DFT results

Q: What does r²SCAN, on the structure from r²SCAN give for Th2N2Te in I4/mmm?
A: The electronic permittivity in r2SCAN is 8.49.